DFT results

At the PBEsol level, monoclinic Al1 N3 Sc1 Y1 in P2/c, No. 13 ((2,2) superlattice) shows a formation energy of -1.61 eV atom⁻¹.
At the r2SCAN level, hexagonal Fe4 Sb2 Se1 Te1 in P6̄m2, No. 187 ((2,2) superlattice) (remark: doubtful: it includes the strain energy of another functional's geometry) shows a formation energy of 0.17 eV atom⁻¹.
At the PBEsol level, rhombohedral Ca3 La3 Pb2 in R3̄m, No. 166 ((1,1) superlattice) shows a formation energy of -0.38 eV atom⁻¹.
At the r2SCAN level, hexagonal Mo1 N4 W1 Zr2 in P6̄m2, No. 187 ((1,1) superlattice) shows a formation energy of -0.99 eV atom⁻¹.
At the PBE level, Ni2GeSi in P21 shows a formation energy of -0.27 eV atom⁻¹.
At the PBE level, tetragonal As1 C1 Cs1 Lu2 in P4mm, No. 99 (remark: doubtful: it includes the strain energy of another functional's geometry) shows a formation energy of -0.37 eV atom⁻¹.
According to SevenNet-0 (machine-learned potential), trigonal Ca1 Cd1 Cl2 H2 O2 in P3m1, No. 156 ((2,2) superlattice) has a formation energy of -1.68 eV atom⁻¹.
At the PBE level, CdMnS2 in P3m1 shows a formation energy of -0.57 eV atom⁻¹.